DFT results

Zn and Ge co-doped wurtzite AlN (16.7% and 16.7% of cation sites, respectively), stress-free, one quasi-random Al32Zn8Ge8N48 cell, lowest unconstrained path found for polarization reversal in 48 formula units
functional: DFT (PBEsol)
remark: not checked against measurements
ferroelectric switching barrier: 84.3 meV per formula unit

polar orthorhombic (Pca21) HfO2 with C on 1.56% of the anion sites and compensating vacancies on 1.56% of the O sites, stress-free, Hf32CO62 cell, lowest unconstrained path found for polarization reversal in 32 formula units
functional: DFT (PBEsol)
remark: not checked against measurements
ferroelectric switching barrier: 43.5 meV per formula unit

wurtzite AlN with P on 8.33% of the anion sites, stress-free, Al48P4N44 cell, uniform polarization reversal through the layered hexagonal structure
functional: DFT-LDA
remark: not checked against measurements
ferroelectric switching barrier: 320.7 meV per formula unit
ΔE between final and initial polarization states, E_final − E_initial, with dopants kept on their original sites: 0.0 meV per formula unit
half the switched polarization along c: 128.2 μC cm⁻²

wurtzite AlN containing 8.33 at.% yttrium relative to total cations, (0001) film at -2% biaxial strain, one quasi-random Al44Y4N48 cell, lowest unconstrained path found for polarization reversal in 48 formula units
functional: DFT (PBEsol)
remark: not checked against measurements
ferroelectric switching barrier: 73.8 meV per formula unit

Zn and Zr co-doped wurtzite Al₀.₇₅Sc₀.₂₅N (4.17% and 4.17% of cation sites, respectively), stress-free, one quasi-random Al32Sc12Zr2Zn2N48 cell, uniform polarization reversal through the layered hexagonal structure
functional: DFT (PBEsol)
remark: not checked against measurements
ferroelectric switching barrier: 70.1 meV per formula unit
ΔE between final and initial polarization states, E_final − E_initial, with dopants kept on their original sites: 9.2 meV per formula unit
half the switched polarization along c: 111.2 μC cm⁻²

Ca and Sn co-doped wurtzite AlN (12.5% and 12.5% of cation sites, respectively), stress-free, one quasi-random Al36Ca6Sn6N48 cell, uniform polarization reversal through the layered hexagonal structure
functional: HSE06 on r2SCAN+rVV10 geometries
remark: not checked against measurements
ferroelectric switching barrier: 242.5 meV per formula unit

polar Pca2₁ phase of HfO₂ with 6.25 cat.% La and compensating vacancies on 1.56% of O sites, the La filling adjacent cation planes perpendicular to b in turn, stress-free, Hf30La2O63 cell, lowest unconstrained path found for polarization reversal in 32 formula units
functional: r2SCAN meta-GGA
remark: not checked against measurements
ferroelectric switching barrier: 49.6 meV per formula unit

wurtzite GaN with Zn on 16.7% of the cation sites and Si on 16.7% of the cation sites, (0001) film at -2% biaxial strain, one quasi-random Ga32Zn8Si8N48 cell, uniform polarization reversal through the layered hexagonal structure
functional: r2SCAN meta-GGA
remark: not checked against measurements
ferroelectric switching barrier: 624.2 meV per formula unit
ΔE between final and initial polarization states, E_final − E_initial, with dopants kept on their original sites: 2.1 meV per formula unit
half the switched polarization along c: 144.7 μC cm⁻²

polar orthorhombic (Pca21) ZrO2 with La on 6.25% of the cation sites and compensating vacancies on 1.56% of the O sites, (001) film at -1% biaxial strain, one quasi-random Zr30La2O63 cell, uniform polarization reversal with oxygen crossing the cation planes, through Pbcm
functional: DFT (PBEsol)
remark: not checked against measurements
ferroelectric switching barrier: 124.9 meV per formula unit
ΔE between final and initial polarization states, E_final − E_initial, with dopants kept on their original sites: 4.2 meV per formula unit
half the switched polarization along c: 65.2 μC cm⁻²

wurtzite AlN with Zn on 8.33% of the cation sites and Ti on 8.33% of the cation sites, (0001) film at +3% biaxial strain, one quasi-random Al40Zn4Ti4N48 cell, uniform polarization reversal through the layered hexagonal structure
functional: DFT-LDA
remark: not checked against measurements
ferroelectric switching barrier: 129.2 meV per formula unit
ΔE between final and initial polarization states, E_final − E_initial, with dopants kept on their original sites: 1.6 meV per formula unit
half the switched polarization along c: 114.2 μC cm⁻²

Mg and Ti co-doped wurtzite AlN (8.33% and 8.33% of cation sites, respectively), (0001) film at -1% biaxial strain, one quasi-random Al40Mg4Ti4N48 cell, uniform polarization reversal through the layered hexagonal structure
functional: r2SCAN meta-GGA
remark: not checked against measurements
ferroelectric switching barrier: 400.5 meV per formula unit
ΔE between final and initial polarization states, E_final − E_initial, with dopants kept on their original sites: 5.8 meV per formula unit
half the switched polarization along c: 134.0 μC cm⁻²

Pca2₁ ZrO₂ with 6.25% Tb on cation sites, compensated by vacancies on 1.56% of O sites, stress-free, one quasi-random Zr30Tb2O63 cell, uniform polarization reversal with oxygen crossing the cation planes, through Pbcm
functional: DFT (PBEsol)
remark: not checked against measurements
ferroelectric switching barrier: 146.3 meV per formula unit
ΔE between final and initial polarization states, E_final − E_initial, with dopants kept on their original sites: 13.6 meV per formula unit
half the switched polarization along c: 67.2 μC cm⁻²